Simulation summary

RPBE on rescaled PBEsol geometries run on Ni (Fm-3m), solute Cd on the (111) surface, unreconstructed, with the A step (close-packed, with a square microfacet), on the vicinal (557) surface with terraces 12.0 Å wide, one Cd per 7.3 Å of step, with Cd as an adatom on the terrace, in an fcc hollow finished: magnetic moment on the Cd atom = 0.0 Bohr magnetons